DFT results

cubic ZrRhPdZn (space group F-43m, #216) by DFT (r2SCAN) → mean Bader basin volume V_Bader of Zr 12.6 Å³, mean Bader basin volume V_Bader of Rh 19.5 Å³, mean Bader basin volume V_Bader of Pd 18.5 Å³, mean Bader basin volume V_Bader of Zn 12.8 Å³
rhombohedral Rb2Pb(SeO4)2 (space group R-3m, #166) by DFT (r2SCAN) → mean Bader basin volume V_Bader of Rb 23.3 Å³, mean Bader basin volume V_Bader of Pb 21.9 Å³, mean Bader basin volume V_Bader of Se 8.2 Å³, mean Bader basin volume V_Bader of O 15.9 Å³
orthorhombic La3GeSe2 (space group Immm, #71) by r2SCAN+rVV10 → mean Bader basin volume V_Bader of La 23.6 Å³, mean Bader basin volume V_Bader of Ge 36.4 Å³, mean Bader basin volume V_Bader of Se 33.7 Å³
tetragonal YNiAs2 (space group P4/nmm, #129) by DFT (r2SCAN) → mean Bader basin volume V_Bader of Y 14.9 Å³, mean Bader basin volume V_Bader of Ni 12.5 Å³, mean Bader basin volume V_Bader of As 22.8 Å³
cubic Fr2TlYF6 (space group Fm-3m, #225) by DFT (r2SCAN) → mean Bader basin volume V_Bader of Fr 41.6 Å³, mean Bader basin volume V_Bader of Tl 27.7 Å³, mean Bader basin volume V_Bader of Y 12.1 Å³, mean Bader basin volume V_Bader of F 17.5 Å³
monoclinic SrAl2Br8 (space group P2/c, #13) by r2SCAN+rVV10 → mean Bader basin volume V_Bader of Sr 19.6 Å³, mean Bader basin volume V_Bader of Al 5.3 Å³, mean Bader basin volume V_Bader of Br 39.9 Å³
tetragonal KFe2As2 (space group I4/mmm, #139) by DFT (r2SCAN) → mean Bader basin volume V_Bader of K 21.0 Å³, mean Bader basin volume V_Bader of Fe 13.3 Å³, mean Bader basin volume V_Bader of As 30.2 Å³
monoclinic Ca2Rh2Ga3 (space group C2/m, #12) by DFT (r2SCAN) → mean Bader basin volume V_Bader of Ca 14.2 Å³, mean Bader basin volume V_Bader of Rh 24.3 Å³, mean Bader basin volume V_Bader of Ga 19.6 Å³